Simulation summary

C4H13Na5O16P2 [C2/c]
functional: HSE06
theoretical least direct gap: 6.96 eV
theoretical band gap with spin-orbit coupling: 6.94 eV

lithium manganese indium chloride LiMnInCl₄ [P2₁/m, No. 11]
functional: r2SCAN+U+rVV10
hole density of states mass: 4.8 m_e
effective density of valence states at 300 K: 2.6e+20 per cm³
distance to the next valence band of its spin: 0.00 eV

Ca₅Ag₂Sn intermetallic [I4/mcm, No. 140]
functional: r2SCAN
plasma frequency: 1.97 eV
rms Fermi velocity: 3.22 ×10⁵ m/s
resistivity times mean free path: 44.0 ×10⁻¹⁶ Ω m²
lowest plasma frequency: 1.89 eV
highest plasma frequency: 2.14 eV
resistivity times mean free path along best axis: 41.5 ×10⁻¹⁶ Ω m²

cesium chromium chloride Cs₃Cr₂Cl₇ [I4/mmm, No. 139]
functional: HSE06
theoretical band gap: 0.57 eV

ordered Hf₀.₅Ti₀.₅Si₂ [Amm2, No. 38]
functional: r2SCAN
mean interband ε2 from 800 to 2500 nm: 33

sodium cerium scandium selenide Na₂CeScSe₄ [P2/m, No. 10]
functional: r2SCAN+rVV10
magnetisation: 0.058 T

barium cerium neptunium nitride Ba₃Ce₂NpN₆ [C2/m, No. 12]
functional: r2SCAN
states at Fermi level with spin-orbit coupling: 0.65 per eV per atom

Pb2MoO5 [C2/m]
functional: r2SCAN shifted to the HSE06 gap
refractive index at long wavelengths: 2.14
electronic permittivity: 4.59
refractive index at 589 nm: 2.21
birefringence at long wavelengths: 0.089
birefringence at 589 nm: 0.102
Abbe number: 22
measured: refractive index 2.18 (single crystal, at 633 nm)

Y3Ga4Ge2 [C2/m]
functional: r2SCAN
shear modulus: 55.3 GPa
Young's modulus: 134 GPa
Poisson ratio: 0.21
density: 6.14 g/cm³
hydrostatic bulk modulus: 72.5 GPa
universal anisotropy index: 0.85

Mg₁₄MnAl intermetallic [Amm2, No. 38]
functional: r2SCAN
magnetisation: 0.13 T
spin polarisation at Fermi level: -11 %

FeOF [P21]
functional: r2SCAN+U shifted to the HSE06 gap
onset of direct absorption at 1 per μm: 3.68 eV
theoretical onset above band gap: 0.16 eV
onset of direct absorption at 10 per μm: 3.78 eV
direct absorption at 589 nm: 0.00 per μm
efficiency of an ideal solar cell 0.5 μm thick by direct absorption: 0.6 %

YGaAl intermetallic [C2/m, No. 12]
functional: r2SCAN
unscreened plasma energy of free electrons: 3.83 eV
least unscreened plasma energy over polarisations: 3.45 eV
lowest plasmon: 14.23 eV
sunlight absorbed by an opaque piece: 44 %
daylight through a 10 nm film: 20 %
width of hyperbolic range: 0.00 eV

K₂HgSnTe₂Se₂ [Fmm2, No. 42]
functional: r2SCAN+rVV10
electron density of states mass: 0.37 m_e
effective density of conduction states at 300 K: 5.6e+18 per cm³
distance to the next conduction band: 1.87 eV
hole mass: 0.72 m_e
hole density of states mass: 2.9 m_e
effective density of valence states at 300 K: 1.2e+20 per cm³

Nb₂Pt₉Cu intermetallic [P4/mmm, No. 123]
functional: r2SCAN
resistivity times mean free path along worst axis: 25.4 ×10⁻¹⁶ Ω m²

Ta3Ga [I-4]
functional: r2SCAN
states at Fermi level with spin-orbit coupling: 0.72 per eV per atom

TiNi2ZnAl4 [I4/mmm]
functional: r2SCAN
mean Bader charge (Ti): 1.00 e
mean Bader charge (Ni): -2.27 e
mean Bader charge (Zn): -0.85 e
mean Bader charge (Al): 1.10 e

PmBi2PuO8 [C2/m]
functional: r2SCAN
energy of formation: -2.19 eV/atom

Ba₃Lu₂O₅Se [P4/mmm, No. 123]
functional: r2SCAN shifted to the HSE06 gap
refractive index at long wavelengths: 2.08
electronic permittivity: 4.34
refractive index at 589 nm: 2.14
birefringence at long wavelengths: 0.043
birefringence at 589 nm: 0.052
Abbe number: 24

Tm2Te5O13 [P-1]
functional: r2SCAN+rVV10
electron mass (at 14° from [01−1]): 0.86 m_e
electron mass (at 16° from [110]): 1.4 m_e
electron mass (at 26° from [1−10]): 1.9 m_e

Ni2Pt3 [R-3m]
functional: r2SCAN
states at Fermi level with spin-orbit coupling: 0.51 per eV per atom
cohesive energy with spin-orbit coupling: 5.03 eV/atom

yttrium indium telluride Y₄In₃Te₈ [C2/m, No. 12]
functional: r2SCAN+rVV10
theoretical band gap with spin-orbit coupling: 0.00 eV

HoNiSn₂ intermetallic [Pnma, No. 62], Sn-119 Moessbauer spectrometry
functional: r2SCAN
mean isomer shift against CaSnO3 or SnO2: 1.93 mm/s

C₆H₄F₂O [P2₁2₁2₁, No. 19]
functional: r2SCAN+rVV10 shifted to the HSE06 gap
refractive index at long wavelengths: 1.72
electronic permittivity: 2.95
refractive index at 589 nm: 1.76
birefringence at long wavelengths: 0.049
birefringence at 589 nm: 0.056
Abbe number: 25

Y2Mg3Ru2 [C2/m]
functional: r2SCAN
absorption of a small sphere in water (400 to 700 nm): 16 μm²/μm³
absorption of a small sphere in water (700 to 1350 nm): 4.8 μm²/μm³

Hf₂CS MAX phase [P6₃/mmc, No. 194]
functional: r2SCAN
mean Bader basin volume (Hf): 12.3 Å³
mean Bader basin volume (C): 14.3 Å³
mean Bader basin volume (S): 20.6 Å³

thallium manganese fluoride TlMnF₆ [P1̄, No. 2]
functional: r2SCAN+U
net moment: 0.00 μB/atom

BaNiCuSi [P63mc]
functional: r2SCAN
interband ε2 (3 eV): 5.9
interband ε2 (5 eV): 5.1

Sc₆Ni₁₃Ga₄ intermetallic [Im3̄m, No. 229]
functional: r2SCAN
states at the Fermi level: 0.46 per eV per atom

Y2Pt6ZnB [R-3m]
functional: r2SCAN
interband ε2 (3 eV): 13
interband ε2 (5 eV): 6.5

Ag3MnCl6 [P21/c]
functional: HSE06
theoretical band gap: 0.29 eV

cesium calcium uranium sulfide Cs₃Ca₂US₆ [C2/m, No. 12]
functional: r2SCAN+rVV10
mean Bader charge (Cs): 0.79 e
mean Bader charge (Ca): 1.53 e
mean Bader charge (U): 2.21 e
mean Bader charge (S): -1.27 e

Ca₂Sc₂Sb₂P [I4/mmm, No. 139]
functional: r2SCAN+rVV10
field gradient Vzz (Ca): -3.97 ×10²¹ V/m²
field gradient's asymmetry (Ca): 0.00
quadrupole coupling size (Ca): 3.92 MHz
highest NQR line (Ca): 0.839 MHz
field gradient Vzz (Sc): -9.30 ×10²¹ V/m²
field gradient's asymmetry (Sc): 0.26